Simulation summary

Formula  Space group  Case  Method  Result
Mn₇C  C2/m, no. 12  -  r²SCAN  total magnetic moment per atom 0.0 Bohr magnetons per atom
AlBrF4  P21/c  (101) surface  r²SCAN  E_vac − E_VBM 8.8 eV
TiTa₂O₇  I-4m2, no. 119  -  r2SCAN+rVV10  mass density 6.65 g/cm3; ΔE vs. competing phases 34 meV/atom; E_coh 7.33 eV per atom
LiLa₃Rh₈  R3m, no. 160  -  r²SCAN  rigidity modulus 39 GPa; elastic modulus 108 GPa